Computed values

diamond-cubic Ge, vacancy, at the measured lattice, charge -3, spin 1/2, about C1 symmetry, nucleus: Ge with 4 Ge at 2.45 to 2.49 Å, 4.31 Å from the atom with the most spin by DD-PBE0 on HSE06 geometries (remark: probably depends on the cell's size; sensitive to the k-mesh; the isotropic part lacks core polarization) => isotropic hyperfine coupling A_iso of the ⁷³Ge nucleus -7.44 MHz, uniaxial part (A∥ − A_iso)/2 of the Ge-73 hyperfine tensor -1.99 MHz
thermal ALD of Ru on Ru(0001) from Ru(EtCp)(dmpd), then O2, then CH3OH, doses: 10 Pa for 2 s then 100 Pa for 10 s then 100 Pa for 10 s, with 5 s purges, dmpd: 2,4-dimethylpentadienyl by a mean-field microkinetic model on rev-vdW-DF2 (worse than guessing on published processes) (remark: this model missed its lab check; the model has no sink for the precursor's carbon, so any that stays limits growth; rests on which adsorbates are assumed to crowd each other; the precursor may go on decomposing, so the real window may end far lower; the film may be impure) => minimum ALD-window substrate temperature (50–400 °C scanned) 225 °C
amorphous In-Ga-Zn oxide (In:Ga:Zn = 1:2:1), O atom (bonded to 3 Ga at 1.81 to 2.04 Å), defect-free, quenched sample 2 by HSE06 on r2SCAN geometries (remark: such values missed their lab check; a learned potential made the glass) => ¹⁷O QCC (C_Q) 5.70 MHz
low-density non-crystalline InGaZnO4 (mass density 5.24 g/cm³), O atom (bonded to 2 In and 1 Zn; 3.29 Å from the defect) at interstitial H (charge -1; as a hydroxyl; nearest metals Zn at 2.5 Å, In at 2.5 Å, In at 2.6 Å, Zn at 2.6 Å and In at 3.6 Å) by r²SCAN (remark: not checked against measurements; a learned potential made the glass; metals trap two of the electrons, and in HSE06 such forms are almost never as stable as charge +1; includes a lasting rearrangement of the glass; without the cell's charged background, about 0.2 eV higher per unit of positive charge; with the core hole its sign may differ) => initial-state O 1s core-level shift (CLS) from the mean O binding energy in the defect-free film -0.13 eV, initial-state oxygen 1s core-electron binding energy minus that of the same atom without the defect 0.10 eV
the reaction SiHOCH(CH2N(CH3)2)(CH3)* → SiOCH(CH2N(CH3)2)(CH3)* + H* on Ni(111) by harmonic transition-state theory on optB88-vdW//rev-vdW-DF2 (remark: the same calculation in rev-vdW-DF2 missed its lab check on barriers) => log₁₀ of the forward rate constant kf (s⁻¹) at 200 °C 12.8, log₁₀ of the forward rate constant kf (s⁻¹) at 300 °C 12.9, log₁₀ of the forward rate constant kf (s⁻¹) at 400 °C 13.0, log10(k_rev/s⁻¹) at 300 °C, per site at unit coverages 9.6
GaP [F-43m, No. 216], Sn solute atom at an P lattice site, coherent TB on (111),, a rotation twin, charge -1 by HSE06 on r2SCAN geometries (VASP) (remark: not checked against measurements; uncertain by about 0.005 eV from the potential step across the fault) => dopant segregation energy at the site closest to the fault plane, taken from the side of the polar fault with the lower dopant energy, negative values meaning segregation is favored -0.026 eV
the gas-phase reaction V(NtBu)(NEt2)3 → V(NtBu)(NEt2)2 + NEt2 by a collision-limit estimate on r2SCAN-D4//PBE0-D3(BJ) (remark: not checked against measurements) => common logarithm of an upper bound on the high-pressure-limit rate constant in s⁻¹ at 200 °C -9.2, common logarithm of an upper bound on the high-pressure-limit rate constant in s⁻¹ at 300 °C -3.8, common logarithm of an upper bound on the high-pressure-limit rate constant in s⁻¹ at 400 °C -0.1
Pca2₁ ZrO2 with 6.25% Al on cation sites, compensated by vacancies on 1.56% of O sites, (111) film at +1% biaxial strain, one quasi-random Zr30Al2O63 cell, single domain, axis 1 the long one and 3 along the polarization as counted from fluorite by DFT-LDA (remark: not checked against measurements) => elastic stiffness coefficient c11 (Voigt notation) 315 GPa, elastic stiffness coefficient c22 (Voigt notation) 377 GPa, elastic stiffness coefficient c33 (Voigt notation) 384 GPa, elastic stiffness coefficient c23 (Voigt notation) 132 GPa, elastic stiffness coefficient c13 (Voigt notation) 103 GPa, elastic stiffness coefficient c12 (Voigt notation) 129 GPa
diamond (C), Mg interstitial, neutral, 1e20 defects/cm³ by PBEsol (partly with r2SCAN force constants) + T-matrix and Boltzmann transport (remark: the same calculation in r2SCAN missed its lab check; from a small supercell, whose images affect the defect strongly) => mean phonon-defect scattering rate at 4 THz (force-constant perturbation only) 1.9 ns⁻¹, mean phonon-defect scattering rate at 6 THz (force-constant perturbation only) 13 ns⁻¹, mean phonon-defect scattering rate at 8 THz (force-constant perturbation only) 66 ns⁻¹, mean phonon-defect scattering rate at 12 THz (force-constant perturbation only) 270 ns⁻¹, mean phonon-defect scattering rate at 16 THz (force-constant perturbation only) 250 ns⁻¹, mean phonon-defect scattering rate at 24 THz (force-constant perturbation only) 210 ns⁻¹
thermal atomic layer deposition of RuSi from sequential pulses of RuF5 and then SiH3CH3 on the Ru/Si-terminated (110) surface of CsCl-type RuSi, doses: 10 Pa for 2 s then 100 Pa for 10 s, with 5 s purges by a mean-field microkinetic model on rev-vdW-DF2 (worse than guessing on published processes) (remark: this model missed its lab check; some by-products' volatility is assumed; saturation is unsure, as dense layers rebuild the surface; no growth of RuSi, with solid C favoured; that may be false, as this functional puts deposition too far uphill; the amount may depend on the film's assumed reach) => net GPC (Ru, 400 °C) 0.010 atoms/nm², net GPC (Si, 400 °C) 0.015 atoms/nm²
polycrystalline CsCl-type IrAl line with an insulating liner 1 nm thick, trench twice as deep as wide, 295 K, diffuse walls, grain length a third of the conductor's width by PBEsol + a Boltzmann-Landauer line model (remark: not checked against measurements; some of the line model's inputs missed their lab checks; the grain boundaries' resistance may not be converged) => R/L (w_trench = 12 nm) 10800 Ω/μm
Mg dopant on the Al sublattice at the (21-30)-plane 180° domain wall in wurtzite AlN, an IDB* with a kink every 2½ cells, whose step moves those kinks, charge -1, one defect per 123 Å² of wall by PBEsol on r2SCAN+rVV10 geometries (remark: not checked against measurements) => domain-wall propagation barrier in the absence of the defect, at equal wall area 1.397 eV
substitutional Si on the Co site 0.9 Å beneath the Co/Si-terminated (100) surface of CoSi, Si relaxes off the site by r2SCAN+rVV10 on rescaled rev-vdW-DF2 geometries (remark: the same calculation in rev-vdW-DF2 missed its lab check on pure metals; the slab may have a lower magnetic state; the clean slab may be magnetic) => Si-on-Co substitutional formation energy E_form with chemical potentials from the elemental solids (Co ferromagnetic) 0.78 eV
adsorbed AlH(CH3)I on Al-terminated Al3Ti(110) by rev-vdW-DF2 => Al–H bond length in the adsorbate 1.83 angstrom, Al–I bond length in the adsorbate 2.88 angstrom
Al-rich antiphase domain boundary on (1 0 0), displacement 1/2[1 -1 1], in CsCl-type NiAl by LAK + Landauer transport (remark: the same calculation in r2SCAN missed its lab check on pure metals' clean boundaries) => resistance–area product (RA) 0.590 fΩ m², mean electron reflectance 36.6 %, areal Landauer conductance 0.6208 ×10¹⁵ S/m²
the reaction chain-C6* → CCCC* + C2* on Mo(321), chain-C6: a chain of bare carbon atoms by RPBE//rev-vdW-DF2 (remark: not checked against measurements) => ΔE_rxn (species adsorbed separately) -0.64 eV
process SbHBr2(g) + e⁻ → SbHBr(g) + Br⁺(g) + 2e⁻ by B2GP-PLYP-D3(BJ)//ωB97X-D3(BJ) (remark: not checked against measurements) => thermochemical reaction threshold ΔE(0 K) 14.38 eV
the aqueous equilibrium [Ru(H2O)6]³⁺ + C5H8NO2⁻ ⇌ [Ru(C5H8NO2)(H2O)4]²⁺ + 2 H2O, ligand, in any protonation state: L-prolinate by ωB97M-V/C-PCM//B3LYP-D4 with no outer waters (remark: the same calculation in ωB97M-V/SMD missed its lab check) => log stability constant (log₁₀ K) at 25 °C 39.5
MoS2/MoS2/WS2 trilayer (bottom to top) with AbA BaB AcA stacking, sites lettered from the bottom, anions in capitals, strained to a common lattice by optB86b-vdW (remark: not checked against measurements) => E_VBM − E_vac (top side) -5.545 eV, conduction band minimum relative to the top vacuum level -4.462 eV
gas-phase dissociation AlCl(NHMe)⁺ → AlCl + NHMe⁺ (rearranged) by ωB97M-V//ωB97X-D3(BJ) (remark: not checked against measurements) => D(0 K) 0.85 eV
the gas-phase reaction BaMe2 → BaMe + Me by PBE0-D3(BJ) => d_reactant(Ba-C), leaving ligand 2.619 angstrom, total Wiberg-Mayer bond index to the leaving ligand 0.47, compliance-based force constant of the bond that breaks 87 N/m, net Bader charge on the leaving group in the reactant -0.71 e, electronic bond dissociation energy without fragment relaxation 240 kJ mol⁻¹
RuAl [Pm-3m, No. 221], Al-site Ir by GGA-PBEsol (remark: it's magnetic in only some functionals) => Ir defect site moment along the supercell's total magnetic moment 0.00 μB
amorphous gallium zinc oxide with an atomic Ga:Zn ratio of 1:5, O atom (bonded to 2 Ga and 1 Zn; 2.81 Å from the defect) at interstitial H (charge -1; as a hydroxyl; nearest metals Zn at 2.5 Å, Zn at 2.6 Å, Zn at 2.7 Å, Zn at 3.0 Å and Zn at 3.0 Å) by r²SCAN (remark: such values missed their lab check; a learned potential made the glass; it may ionize in a larger cell; metals trap two of the electrons, and in HSE06 such forms are almost never as stable as charge +1) => ¹⁷O QCC (C_Q) 5.47 MHz, electric-field-gradient (EFG) asymmetry η 0.61
the reaction WOF4* + SiCl3* → WOF3* + SiCl3F* on Si-terminated tetragonal WSi2(112) by rev-vdW-DF2 (remark: this method puts whole depositions too far uphill) => ΔE_rxn (species adsorbed separately) -1.12 eV